First-principles data

| Crystal | Symmetry | Case | Functional | Result |
|---|---|---|---|---|
| CuAgZr | P-6m2 | neutral C interstitial, calculated in a cell of 36 atoms | GAM | electronic density of states near the Fermi level (within about 0.4 eV) 0.629 states/eV per atom |
| Ga$_3$Y$_4$Mg | P4/mmm | Ag at the Mg position, 1 in every 4 substituted | DFT-LDA | electronic density of states near the Fermi level (within about 0.4 eV) 0.606 states/eV per atom |
| famatinite-type Cu$_3$SbSe$_4$ | - | Pd at the Sb position, 1 in every 4 substituted | r²SCAN+SOC | electronic density of states near the Fermi level (within about 0.4 eV) 0.416 states/eV per atom |
| Sc3SiC | Pm-3m | neutral C vacancy, 35-atom cell | HSE06 hybrid DFT | electronic density of states near the Fermi level (within about 0.4 eV) 0.509 states/eV per atom |
| CrLaOSe$_2$ | C2/m | - | DFT (PBEsol) | electronic density of states near the Fermi level (within about 0.4 eV) 0.112 states/eV per atom; spin polarization near E$_F$ 62.28 %; highest spin magnetic moment among all atomic sites 2.856 μ_B |
| SnPtRhSc | I-4m2 | Ag at the Rh position, 1 in every 8 substituted | r²SCAN+rVV10 | electronic density of states near the Fermi level (within about 0.4 eV) 0.466 states/eV per atom |
| W5Mo | P4/mmm | V substituting for W (site 3 of 3), 1 in 20 | BEEF-vdW | electronic density of states near the Fermi level (within about 0.4 eV) 0.489 states/eV per atom |
| NiPdFe | I4mm | neutral Ni on the Fe site, calculated in a cell of 27 atoms | r2SCAN meta-GGA | electronic density of states near the Fermi level (within about 0.4 eV) 0.691 states/eV per atom; spin polarization near E$_F$ -57.40 %; net μ$_{spin}$ per cell 35.26 μ_B; highest spin magnetic moment among all atomic sites 3.278 μ_B |